Simulation summary

## AlN(10-10), with one NH2 on each top Al and one H on each top N, surface N atom (bonded to 2 H and Al, and to Si of the adsorbate; 0.1 Å above the adsorbate-free surface's top heavy atom; one of 2 alike) beside intact adsorbed SiCl4, coverage 1.08 per nm²
r2SCAN+rVV10 results
bond length N-H: 1.02 Å
bond length N-Al: 1.91 Å
bond length N-Si (to the adsorbate): 1.98 Å

## a-GaZnO (Ga:Zn = 5:1), O atom (bonded to 3 Ga; 2.61 Å from the defect) (the lower in shift of 2 such) at an O vacancy holding two H (charge +2; as one H on metal and a hydroxyl; the missing O was bonded to 3 Ga; nearest metals Ga at 1.9 Å, Ga at 2.0 Å, Ga at 2.1 Å, Zn at 3.0 Å and Ga at 3.1 Å)
r²SCAN results
remark: not checked against measurements; a learned potential made the glass; without the cell's charged background, about 0.2 eV higher per unit of positive charge; with the core hole its sign may differ
initial-state O 1s binding-energy shift (relative to its element's mean in the defect-free film): 0.21 eV
initial-state O 1s binding-energy shift (relative to the same atom without the defect): 0.70 eV

## SiH2CH3 on Ni/Si-terminated NiSi(111) + 0.6 iPr-dad/nm² precoverage, 1.54 nm² cell, iPr-dad: 1,4-diisopropyl-1,4-diazabutadiene
r2SCAN+rVV10//rev-vdW-DF2 results
remark: the same calculation in rev-vdW-DF2 missed its lab check on clean surfaces
formation energy (against CH4(g), SiH4(g) and H2(g)): -0.82 eV

## tetragonal rutile SnO2, F–N defect pair (F_O–N_O), charge +1, spin 1/2, about C2v symmetry, nucleus: O with 3 Sn at 2.01 to 2.06 Å, 3.27 Å from the atom with the most spin, mean of 2 alike
r2SCAN on HSE06 geometries results
quadrupole coupling eQVzz/h of ¹⁷O: 6.12 MHz
net spin on the atom (in its Voronoi cell): -0.003 electrons

## GB diffusion of C in the Σ5 (310)[001] symmetric tilt GB of fcc Cu
RPBE results
remark: the same calculation in r2SCAN missed its lab check
migration barrier of the interstitial C (along [001]): 0.63 eV
migration barrier of the interstitial C (along [1-30]): 0.97 eV

## a-InGaO (In:Ga = 1:2), O atom (bonded to 1 In and 2 Ga at 1.82 to 2.12 Å) (the lower in coupling of 2 such), defect-free, quenched sample 6
r²SCAN results
remark: such values missed their lab check; a learned potential made the glass
quadrupole coupling C_Q of ¹⁷O: 5.04 MHz
field-gradient asymmetry η: 0.52

## MIM capacitor with TiN(001) electrodes, amorphous HfO2 and amorphous SiO2 dielectrics and 1.7 added O per nm², O atom (bonded to 2 Si at 1.61 to 1.65 Å with an angle of 144°; 2.7 Å from the defect's centre; 4.7 Å into the amorphous SiO2 from the electrode's outer plane) at N on O's site (2.1 Å into the amorphous SiO2 from the electrode's outer plane) in a stack
r²SCAN results
remark: one small model of the interface; the stack has a lower, rebuilt form
Bader charge of O (ground state): -1.68 e
gain of electrons on the atom with a core hole (in the bands within about 1 eV of the Fermi level): 0.00

## monoclinic HfO2, N–vacancy defect pair (N_O–V_O), on the O site with 4 Hf neighbours at a mean 2.20 Å and the O site with 4 Hf neighbours at a mean 2.20 Å, net spin 0 μB at charge -1 and 1 μB at charge -2, in a metastable form at charge -2
r²SCAN results
remark: the pair isn't bound at some charges; one charge would lose its carrier to a band
mass-weighted displacement ΔQ between the charge states (-1/-2): 2.04 amu^½ Å
largest displacement of an atom between the charge states (-1/-2): 0.10 Å

## reaction Rh(CH2CHCHCH2)(Cp)* → Rh(Cp)* + CH2CHCHCH2* on Rh(100)
harmonic transition-state theory on r2SCAN+rVV10//rev-vdW-DF2 results
remark: the same calculation in rev-vdW-DF2 missed its lab check on barriers; an adsorbate's ring lies on the surface, and has nearly left its metal; it probably has a faster way to split
log10 of the forward rate constant in s⁻¹ (200 °C): 5.8
log10 of the forward rate constant in s⁻¹ (300 °C): 7.0
log10 of the forward rate constant in s⁻¹ (400 °C): 7.9

## LaF3(0001) surface, reaction La* + 3 F* + PEt3(g) → La vacancy + LaF3(PEt3)(g) at a top La atom (originally bonded to 9 F), 1.33 nm² cell
HSE06-D3(BJ)//r2SCAN+rVV10 results
remark: not checked against measurements
overall reaction energy per atom removed: 4.81 eV

## hexagonal La2O3, N–N defect pair (N_O–N_O), charge +3, at a 4-fold site of O, C2h symmetry, local vibrational mode: the only one, mainly a stretch of N-N
HSE06 at r2SCAN's lattice results
remark: its lab check passed, but had no case like this
harmonic wavenumber: 1982 cm-1

## S substituted at Sc sites of the Al3Sc(111)/wurtzite AlN(000-1) coincidence interface, N-terminated on the AlN side, one solute atom per 1.16 nm², matched at 4:13 surface cells, rotated by 13.9°, AlN strained by 3.2% and 3.2%
GGA-PBEsol results
remark: the same calculation in r2SCAN missed its lab check; an idealized interface, with no sites tried inside the AlN; the conductor would break within itself first; the fracture surfaces are metastable; includes a transfer of charge that parted faces wouldn't have
Rice-Wang change in the work of separation per solute atom (negative if embrittling) (solute on the AlN fracture surface): -0.67 eV